At the HISS level, interstitial H near the interface of HfO2 on Ga-terminated GaAs(001) (0.1 Å into the amorphous HfO2 from interface 2, the lower cation-terminated (001) face of GaAs against HfO2, bonded to 1 O at charge +1, bonded to 1 Ga + 1 Hf at charge -1) (remark: one site in one model; shallow levels aren't counted) shows a most stable defect charge state with the Fermi energy at the valence-band maximum of GaAs of 1 e and a q(EF = E_CBM), GaAs of -1 e.
At the transition-state theory on rev-vdW-DF2//r2SCAN+rVV10 level, the etch step H2O2(g) → H2O (near the surface, with no covalent bond to it) + O (on the site's neighbour Si and a further Si), with the surface's Si-Si parted (the first reaction of H2O2 near the Ge-Si back bond of (*Ge)(*Si)(*SiH)GeH) on Si0.5Ge0.5(100)-(2×1), with one H on each dimer atom (near the site: one Si that starts bonded to Si at 2.34, Si at 2.36, Si at 2.39 and Ge at 2.40 Å, 1.22 nm² cell) (remark: r2SCAN+rVV10 missed its lab check on barriers; another bond may react more easily; one random arrangement of the alloy) shows a log base 10 of the number of barrier crossings per second per open site from the gas at 25 °C and 1 Torr of -2.9, a log base 10 of the number of barrier crossings per second per open site from the gas at 250 °C and 1 Torr of -0.7, a log base 10 of the number of barrier crossings per second per open site from the gas at 600 °C and 1 Torr of 0.6, a log₁₀ of the surface reaction rate constant k (s⁻¹) from the adsorbed state at 25 °C of 3.0, a log₁₀ of the surface reaction rate constant k (s⁻¹) from the adsorbed state at 250 °C of 6.7 and a log₁₀ of the surface reaction rate constant k (s⁻¹) from the adsorbed state at 600 °C of 8.8.
At the TASK level, a vacancy on the Ga site near the interface of Al2O3 and GaN (0001) (Al2O3/GaN interface 1, gallium-polar (0001) orientation of the GaN, 0.8 Å into the GaN) (remark: one site in one model; a metastable level in HSE06; a broken-symmetry spin state; the same calculation in HSE06 missed its lab check) shows a thermodynamic charge transition level ε(0/-1) referenced to the GaN valence band maximum of 0.55 eV.
According to HSE06, erbium replacing gallium in ordered Ga0.75Al0.25P (P-43m, cubic) (atomically ordered alloy) has a sole stable charge state of 0.00 e.
According to r2SCAN+rVV10, the reaction SiH4 → SiH3* + H* (dissociative adsorption) on clean Re(0001) (1.05 nm² surface cell) (remark: this method missed its lab check on barriers) has an activation energy from the adsorbed state of 0.07 eV, an apparent barrier referenced to separated reactants of -3.06 eV and an Ea,rev of 0.28 eV.
At the LAK ΔSCF on r2SCAN geometries level, an O atom (neighbours Ga at 1.97 Å (which has 6 O), In at 2.10 Å (5 O), In at 2.19 Å (6 O), In at 2.29 Å (6 O)) in amorphous indium-gallium oxide (3:1 In:Ga) (quenched, defect-free, sample ID 7) (remark: not checked against measurements; a learned potential made the glass) shows a ΔBE(O 1s) relative to the O mean in the defect-free film of 0.21 eV.
According to HSE06, iridium replacing zirconium in monoclinic O2Zr (charge +2, spin 3/2, about C1 symmetry, nucleus: O with 1 Ir at 1.94 Å and 3 Zr at 2.29 to 2.67 Å, 1.94 Å from the atom with the most spin) has a ¹⁷O Fermi contact term of -6.82 MHz, a uniaxial hyperfine constant b of the oxygen-17 nucleus (A∥ = a + 2b) of 6.88 MHz, a ¹⁷O quadrupole coupling constant of -4.54 MHz, an electric field gradient asymmetry parameter of 0.51, a net unpaired spin inside the atomic Voronoi polyhedron of 0.235 electrons and a s contribution to the site's PAW-sphere spin magnetisation of 0.004 electrons.
At the HSE06 ΔSCF on r2SCAN+rVV10 geometries level, a surface O atom (bonded to Ti, and to Si of the adsorbate; 0.4 Å above the adsorbate-free surface's top heavy atom) beside reacted SiH2I2 (split into H2ISi (on O) and I (on Ti)) on OH-terminated anatase TiO2(001) (4.7 terminal OH nm⁻²) (adsorbate coverage of 0.78 per nm²) (remark: its lab check passed, but had no case like this; the real surface's full reconstruction is left out; other products may be lower) shows a binding energy Eb of the oxygen 1s level with respect to the vacuum level of the surface without adsorbates (calibrated to one measured line) of 536.08 eV and an O 1s CLS relative to the substrate component of 0.33 eV.
At the HSE06 level, C on O's site next to Y on Zr's site in HfZrO4 (Pc) (an ordered alloy, in its lowest form at each charge) (remark: its two charges lie on unlike sites or axes; not checked against measurements) shows a thermodynamic transition level ε(+1/-1) relative to the valence band maximum at a hydrostatic volumetric strain of -1.5% of 3.324 eV, a thermodynamic transition level ε(+1/-1) relative to the valence band maximum at a hydrostatic volumetric strain of +1.5% of 3.319 eV, a (+1/-1) charge transition level above the VBM at -2% biaxial strain in the (001) plane of 3.199 eV, a (+1/-1) charge transition level above the VBM at +2% biaxial strain in the (001) plane of 3.479 eV, a Fermi level above EV at which the stable charge state changes between +1 and -1, at -1% strain under uniaxial stress along [100] of 3.343 eV and a Fermi level above EV at which the stable charge state changes between +1 and -1, at +1% strain under uniaxial stress along [100] of 3.293 eV.
According to RPBE//r2SCAN+rVV10, the ligand transfer O* + CH3COCl → O-CO(CH3)* + Cl*, which hands Cl to a top Si atom (originally bonded to 4 O) on amorphous SiO2 (1.4 free OH per nm²) (1.45 nm² surface cell) (remark: not checked against measurements; one patch of a glass that a learned potential made; the site is in a strained three-membered ring; the surface is metastable, as it has a lower form) has a reactant adsorption energy before reaction (negative means binding) of -0.12 eV, a product energy with respect to the separated reactants of -0.39 eV and a product energy relative to the isolated reactants, at the most favourable site found of -0.48 eV.
At the HSE06 on r2SCAN geometries level, a Ga atom (neighbours O at 1.85, 1.92, 1.92, 1.97 and 2.22 Å; nearest metal Ga at 2.95 Å; 3.56 Å from the defect) at an O vacancy (charge +2; the missing O was bonded to 3 Ga; nearest metals Ga at 1.6 Å, Ga at 2.1 Å, Ga at 2.2 Å, Ga at 3.1 Å and Ga at 3.3 Å) in Ga2O3 (amorphous) (remark: such values missed their lab check; a learned potential made the glass; includes a lasting rearrangement of the glass) shows a ⁷¹Ga C_Q of 27.6 MHz and a quadrupolar asymmetry parameter ηQ of 0.10.
At the r2SCAN level, an O atom (bonded to 3 In and 1 Zn; 2.91 Å from the defect) at interstitial H (charge +1; as a hydroxyl; nearest metals In at 2.6 Å, In at 2.6 Å, In at 2.9 Å, In at 3.4 Å and In at 3.5 Å) in amorphous In-Zn oxide (In:Zn = 2:1) (remark: such values missed their lab check; a learned potential made the glass) shows a ¹⁷O quadrupolar coupling constant C_Q of 3.11 MHz and a quadrupolar asymmetry parameter ηQ of 0.58.
At the r2SCAN level, a Zn atom (bonded to 4 O at 1.93 to 2.04 Å) in amorphous gallium-zinc oxide (1:5 Ga:Zn) (quenched, defect-free, sample ID 6) (remark: such values missed their lab check; a learned potential made the glass) shows a zinc-67 quadrupolar coupling C_Q of 20.3 MHz and a quadrupolar asymmetry parameter ηQ of 0.78.
According to PBEsol, C segregated to the coincidence interface between Cu(111) and W(110) (one solute per 1.11 nm² of interface, lattice-matched at 10:8 surface cells with a 5.3° twist, mismatch strain of -0.3% and -2.3% taken up by W) (remark: the same calculation in r2SCAN missed its lab check; an idealized interface, with no sites tried inside the W; the conductor would break within itself first) has a Rice-Wang change in cleavage work per impurity atom (negative when embrittling), impurity left on the W side of the cleaved interface of -0.88 eV.
At the RPBE//r2SCAN+rVV10 level, the reaction YCl3(CH3CN)* + CH3CN(g) → YCl3(CH3CN)2* at a top Y atom (originally bonded to 5 O) on bare bixbyite Y2O3(111) (1.94 nm² cell) (remark: not checked against measurements; a state may be metastable) shows a reaction energy ΔE for taking up the ligand of 0.28 eV.
According to PBEsol, the P21/c monoclinic phase of ZrO2 with Ge dopants on 6.25% of cation sites and Ti co-dopants on 6.25% (fully relaxed, single Zr28Ge2Ti2O64 SQS) (remark: not checked against measurements; the polar phase is strongly distorted) has a total energy difference with respect to the polar Pca2_1 polymorph of -41.8 meV per formula unit.